DFT results

AlInTe₂ (Cm, No. 8) | AFQMC | cohesive energy 3.191 eV atom⁻¹
InLiO₄Zn₂ (I4̄2m, No. 121) | AFQMC | cohesive energy 4.036 eV atom⁻¹
AgLi₂PS₂Se₂ (Fmm2, No. 42) | AFQMC | cohesive energy 3.351 eV atom⁻¹
LiMoNaO₄ (I4̄, No. 82) | AFQMC | cohesive energy 5.012 eV atom⁻¹
wurtzite boron antimonide | AFQMC | cohesive energy 4.149 eV atom⁻¹
Cl₂FK (P4/mmm, No. 123) | AFQMC | cohesive energy 2.621 eV atom⁻¹
Cs3H2F (P-3m1) | AFQMC | cohesive energy 2.407 eV atom⁻¹
KCuO (Cmcm) | AFQMC | cohesive energy 3.482 eV atom⁻¹
MgCu2S2 (P-3m1) | AFQMC | cohesive energy 3.688 eV atom⁻¹
Be₄S₃Se (I4mm, No. 107) | AFQMC | cohesive energy 4.243 eV atom⁻¹
AgHSe (Aem2, No. 39) | AFQMC | cohesive energy 2.650 eV atom⁻¹
IBr (Cmcm) | AFQMC | cohesive energy 1.471 eV atom⁻¹
BCK (P6₃/mmc, No. 194) | AFQMC | cohesive energy 4.592 eV atom⁻¹
CaMgTe₂ (P4/mmm, No. 123) | AFQMC | cohesive energy 3.432 eV atom⁻¹
potassium metaborate (KBO₂) (I4̄2d, No. 122) | AFQMC | cohesive energy 5.386 eV atom⁻¹
AsCdGaS (R3m, No. 160) | AFQMC | cohesive energy 3.130 eV atom⁻¹